Computed values

compound; space group; system; functional; average volume per atom [Å^3/atom]
hexagonal tin telluride SnTe2; P63mc, #186; under uniaxial strain of +3% in the [0001] direction; rev-vdW-DF2; 32
B2 MoW; Pm-3m; -; HSE06; 16